{"compound": "CoTi3Sn2(PO4)6", "space_group": "P1", "method": "r²SCAN+U and HSE06", "maximum TSM electromechanical coupling k² [%]": 1.4, "maximum effective transverse piezoelectric stress constant of a clamped thin film [C/m²]": 0.25, "maximum harvesting FOM (e_31,f)²/(ε_0ε_r) [GPa]": 0.55}
{"compound": "Be2Sn2AsP3", "space_group": "C2", "method": "r²SCAN", "maximum TSM electromechanical coupling k² [%]": 0.1, "maximum effective transverse piezoelectric stress constant of a clamped thin film [C/m²]": 0.08, "maximum harvesting FOM (e_31,f)²/(ε_0ε_r) [GPa]": 0.1}
{"compound": "ordered AlSb0.75As0.25", "space_group": "P-43m", "method": "r²SCAN+rVV10 and r²SCAN", "maximum TSM electromechanical coupling k² [%]": 0.2, "maximum effective transverse piezoelectric stress constant of a clamped thin film [C/m²]": 0.09, "maximum harvesting FOM (e_31,f)²/(ε_0ε_r) [GPa]": 0.1}
{"compound": "Gd(NO3)(OH)2", "space_group": "P2_1", "method": "r²SCAN+rVV10 and HSE06", "maximum TSM electromechanical coupling k² [%]": 1.7, "maximum effective transverse piezoelectric stress constant of a clamped thin film [C/m²]": 0.27, "maximum harvesting FOM (e_31,f)²/(ε_0ε_r) [GPa]": 0.96}
{"compound": "BaZrSi3O9", "space_group": "P-6c2", "method": "r²SCAN", "maximum TSM electromechanical coupling k² [%]": 0.7, "maximum effective transverse piezoelectric stress constant of a clamped thin film [C/m²]": 0.24, "maximum harvesting FOM (e_31,f)²/(ε_0ε_r) [GPa]": 0.71}
{"compound": "wurtz-stannite Ag2CdSiS4", "method": "r²SCAN", "maximum TSM electromechanical coupling k² [%]": 6.6, "maximum effective transverse piezoelectric stress constant of a clamped thin film [C/m²]": 0.49, "maximum harvesting FOM (e_31,f)²/(ε_0ε_r) [GPa]": 3.0}
{"compound": "LaYV2O8", "space_group": "I-4m2", "method": "r²SCAN", "maximum TSM electromechanical coupling k² [%]": 0.1, "maximum effective transverse piezoelectric stress constant of a clamped thin film [C/m²]": 0.10, "maximum harvesting FOM (e_31,f)²/(ε_0ε_r) [GPa]": 0.1}
{"compound": "Lu2Cu2O5", "space_group": "Pna21", "method": "r²SCAN and HSE06", "maximum TSM electromechanical coupling k² [%]": 0.0, "maximum effective transverse piezoelectric stress constant of a clamped thin film [C/m²]": 0.11, "maximum harvesting FOM (e_31,f)²/(ε_0ε_r) [GPa]": 0.1}
{"compound": "ZnSe", "space_group": "R3m", "method": "r²SCAN", "maximum TSM electromechanical coupling k² [%]": 0.0, "maximum effective transverse piezoelectric stress constant of a clamped thin film [C/m²]": 0.03, "maximum harvesting FOM (e_31,f)²/(ε_0ε_r) [GPa]": 0.01}
{"compound": "brownmillerite-type Sr2Fe2O5", "space_group": "Ima2", "method": "r²SCAN+U and HSE06", "maximum TSM electromechanical coupling k² [%]": 2.2, "maximum effective transverse piezoelectric stress constant of a clamped thin film [C/m²]": 0.74, "maximum harvesting FOM (e_31,f)²/(ε_0ε_r) [GPa]": 3.4}
{"compound": "BiGaO3", "space_group": "R3c", "method": "r²SCAN", "maximum TSM electromechanical coupling k² [%]": 74.4, "maximum effective transverse piezoelectric stress constant of a clamped thin film [C/m²]": 9.05, "maximum harvesting FOM (e_31,f)²/(ε_0ε_r) [GPa]": 96.1}
{"compound": "BaIrTeO6", "space_group": "P312", "method": "r²SCAN and HSE06", "maximum TSM electromechanical coupling k² [%]": 0.6, "maximum effective transverse piezoelectric stress constant of a clamped thin film [C/m²]": 0.24, "maximum harvesting FOM (e_31,f)²/(ε_0ε_r) [GPa]": 0.58}
{"compound": "ScIn3S6", "space_group": "R3", "method": "r²SCAN", "maximum TSM electromechanical coupling k² [%]": 0.3, "maximum effective transverse piezoelectric stress constant of a clamped thin film [C/m²]": 0.22, "maximum harvesting FOM (e_31,f)²/(ε_0ε_r) [GPa]": 0.3}
{"compound": "Y2Ge2O7", "space_group": "P43212", "method": "r²SCAN", "maximum TSM electromechanical coupling k² [%]": 0.0, "maximum effective transverse piezoelectric stress constant of a clamped thin film [C/m²]": 0.08, "maximum harvesting FOM (e_31,f)²/(ε_0ε_r) [GPa]": 0.1}
{"compound": "AgScTe2", "space_group": "R3m", "method": "r²SCAN+rVV10 and r²SCAN", "maximum TSM electromechanical coupling k² [%]": 2.1, "maximum effective transverse piezoelectric stress constant of a clamped thin film [C/m²]": 0.39, "maximum harvesting FOM (e_31,f)²/(ε_0ε_r) [GPa]": 0.81}
{"compound": "BiGaTeO6", "space_group": "P312", "method": "r²SCAN", "maximum TSM electromechanical coupling k² [%]": 1.6, "maximum effective transverse piezoelectric stress constant of a clamped thin film [C/m²]": 0.70, "maximum harvesting FOM (e_31,f)²/(ε_0ε_r) [GPa]": 2.5}